Calculated properties

Task: estimate the rev-vdW-DF2//r²SCAN+rVV10 result for the reaction Ga(C2H5)2* + F* → GaF(C2H5)2(g) at the added Ga atom (originally bonded to 6 F) on GaF₃(01-12) with a single GaF₃ unit added (surface unit cell of 2.01 nm²) (remark: not checked against measurements).
Answer: ΔE_des of the etch product 2.40 eV

Q: What does HSE06-D3(BJ)//r²SCAN+rVV10 give for the reaction Sr(CF3COO)2* → Sr vacancy + Sr(CF3COO)2(g) at a top Sr atom (originally bonded to 7 F) on SrF₂ (111) (surface unit cell of 1.29 nm²) (remark: not checked against measurements)?
A: The ΔE_des of the etch product is 5.89 eV.

Task: estimate the rev-vdW-DF2//r²SCAN+rVV10 result for the reaction ScI* + 2 F* → Sc vacancy + ScF2I(g) at a top Sc atom (originally bonded to 6 F) on hexacoordinate site on the (100) face of ScF₃ (surface unit cell of 1.62 nm²) (remark: not checked against measurements; includes a rearrangement of the surface; the vacancy's form may be peculiar to r2SCAN+rVV10).
Answer: ΔE_des of the etch product 4.29 eV

Task: estimate the ωB97M-V//r²SCAN+rVV10 result for the reaction Al(py)2* + 3 F* → Al vacancy + AlF3(py)2(g) (py = pyridine) at a top Al atom (originally bonded to 5 F) on α-AlF₃ (11-20) surface (surface unit cell of 1.39 nm²) (remark: not checked against measurements; a state may be metastable).
Answer: ΔE_des of the etch product 4.92 eV

Task: estimate the HSE06-D3(BJ)//r²SCAN+rVV10 result for the reaction Hf(NH2)3* + F* → Hf vacancy + HfF(NH2)3(g) at a top Hf atom (originally bonded to 6 F) on HfF₄ (100) (surface unit cell of 1.52 nm²) (remark: not checked against measurements).
Answer: ΔE_des of the etch product 4.41 eV

Q: What does rev-vdW-DF2//r²SCAN+rVV10 give for the reaction Mg(THF)2* + 2 F* → Mg vacancy + MgF2(THF)2(g) at a top Mg atom (originally bonded to 5 F) on MgF₂ (110) (surface unit cell of 1.58 nm²) (remark: not checked against measurements; a state may be metastable)?
A: The ΔE_des of the etch product is 4.26 eV.

Task: estimate the HSE06-D3(BJ)//r²SCAN+rVV10 result for the reaction Al(OH)* + 2 F* → Al vacancy + AlF2(OH)(g) at a top Al atom (originally bonded to 3 F and 3 O) on fluorinated α-Al₂O₃(0001) with 10.2 F/nm² (after surface restructuring, in a cell of 1.37 nm²) (remark: not checked against measurements; the surface has many rebuilt forms, and lower ones may exist).
Answer: ΔE_des of the etch product 5.23 eV

Task: estimate the RPBE//r²SCAN+rVV10 result for the reaction Zr(OH)* + 3 F* → Zr vacancy + ZrF3(OH)(g) at a top Zr atom (originally bonded to 6 F) on β-ZrF₄ (100) facet (surface unit cell of 1.54 nm²) (remark: not checked against measurements).
Answer: ΔE_des of the etch product 0.87 eV